DFT results

PET-OMAD-S (machine-learned potential) gives cubic RuPdP (F-43m) a G<sub>VRH</sub> of 77.23 GPa, a modulus of elasticity (Hill average) of 207.7 GPa, a second-order elastic constant C<sub>11</sub> of 429.0 GPa, a second-order elastic constant C<sub>12</sub> of 119.3 GPa, a second-order elastic constant C<sub>44</sub> of 46.53 GPa and a Hill-averaged Poisson ratio of 0.344.
MACE-MPA-0 (machine-learned potential) predicts that Ti3TaN (Pm-3m) has a G<sub>VRH</sub> of 59.49 GPa, a modulus of elasticity (Hill average) of 159.7 GPa, a second-order elastic constant C<sub>11</sub> of 212.9 GPa, a second-order elastic constant C<sub>12</sub> of 146.3 GPa, a second-order elastic constant C<sub>44</sub> of 87.71 GPa and a Hill-averaged Poisson ratio of 0.342.
DFT (LDA) predicts that Cd3Hg2S4Te (Imm2) has a G<sub>VRH</sub> of 15.46 GPa, a modulus of elasticity (Hill average) of 42.70 GPa, a Hill-averaged Poisson ratio of 0.381, a polycrystalline longitudinal elastic wave velocity v<sub>l</sub> of 3.576 km/s, a polycrystalline transverse sound velocity of 1.567 km/s and a Θ<sub>D</sub> (elastic) of 177.3 K.
MACE-MPA-0 (machine-learned potential) predicts that Cu2HgSnTe3Se (Cm) has a G<sub>VRH</sub> of 15.61 GPa, a modulus of elasticity (Hill average) of 41.68 GPa, a Γ-point frequency of the computational cell's topmost phonon branch of 180.8 cm-1, a ΔH<sub>mix</sub> relative to Cu<sub>2</sub>HgSnTe<sub>4</sub> (I-42m) and Cu<sub>2</sub>HgSnSe<sub>4</sub> (I-42m) of 2.209 meV atom⁻¹, a Hill-averaged Poisson ratio of 0.335 and a polycrystalline longitudinal elastic wave velocity v<sub>l</sub> of 3.158 km/s.
MACE-MPA-0 (machine-learned potential) gives monoclinic InGaB<sub>3</sub>Sb<sub>5</sub> (Cm) a G<sub>VRH</sub> of 26.01 GPa, a modulus of elasticity (Hill average) of 69.32 GPa, a Hill-averaged Poisson ratio of 0.333, a Vickers hardness predicted by an empirical model of 3.927 GPa, a polycrystalline longitudinal elastic wave velocity v<sub>l</sub> of 4.187 km/s and a polycrystalline transverse sound velocity of 2.096 km/s.
PET-OMAD-S (machine-learned potential) gives tetragonal LaRh<sub>2</sub>GeP (I4mm) a G<sub>VRH</sub> of 67.98 GPa, a modulus of elasticity (Hill average) of 173.4 GPa, a second-order elastic constant C<sub>11</sub> of 218.3 GPa, a second-order elastic constant C<sub>12</sub> of 102.1 GPa, a second-order elastic constant C<sub>13</sub> of 90.62 GPa and a second-order elastic constant C<sub>33</sub> of 168.5 GPa.
MACE-MPA-0 (machine-learned potential) gives monoclinic Ba<sub>3</sub>RhO<sub>6</sub> (C2/m) (remark: not the ground state) a G<sub>VRH</sub> of 20.99 GPa, a modulus of elasticity (Hill average) of 57.40 GPa, a Hill-averaged Poisson ratio of 0.368, a polycrystalline longitudinal elastic wave velocity v<sub>l</sub> of 4.162 km/s, a polycrystalline transverse sound velocity of 1.905 km/s and a Θ<sub>D</sub> (elastic) of 246.0 K.
PET-OMAD-S+D3(BJ) (machine-learned potential) predicts that orthorhombic YTeI (Pmmn) has a G<sub>VRH</sub> of 16.37 GPa, a modulus of elasticity (Hill average) of 41.14 GPa and a Hill-averaged Poisson ratio of 0.257.
DFT-PBEsol gives orthorhombic OsBi<sub>2</sub> (Pnnm) a G<sub>VRH</sub> of 67.32 GPa, a modulus of elasticity (Hill average) of 168.4 GPa, a Hill-averaged Poisson ratio of 0.251, a polycrystalline longitudinal elastic wave velocity v<sub>l</sub> of 3.786 km/s, a polycrystalline transverse sound velocity of 2.184 km/s and a Θ<sub>D</sub> (elastic) of 250.8 K.
PET-OMAD-S+D3(BJ) (machine-learned potential) gives MgHgZn2Se4 (P-4m2) a G<sub>VRH</sub> of 18.74 GPa, a modulus of elasticity (Hill average) of 50.86 GPa, a second-order elastic constant C<sub>11</sub> of 90.85 GPa, a second-order elastic constant C<sub>12</sub> of 33.90 GPa, a second-order elastic constant C<sub>13</sub> of 52.30 GPa and a second-order elastic constant C<sub>33</sub> of 76.60 GPa.
GFN1-xTB (tight binding) gives tetragonal Ti<sub>3</sub>HfCN<sub>3</sub> (P4/mmm) a G<sub>VRH</sub> of 116.6 GPa, a modulus of elasticity (Hill average) of 297.8 GPa, a second-order elastic constant C<sub>11</sub> of 426.5 GPa, a second-order elastic constant C<sub>12</sub> of 142.9 GPa, a second-order elastic constant C<sub>13</sub> of 120.1 GPa and a second-order elastic constant C<sub>33</sub> of 388.0 GPa.
PET-OMat-S (machine-learned potential) gives CaSc2Rh3 (P4/mmm) a G<sub>VRH</sub> of 46.22 GPa, a modulus of elasticity (Hill average) of 120.3 GPa, a second-order elastic constant C<sub>11</sub> of 174.0 GPa, a second-order elastic constant C<sub>12</sub> of 68.19 GPa, a second-order elastic constant C<sub>13</sub> of 63.72 GPa and a second-order elastic constant C<sub>33</sub> of 168.4 GPa.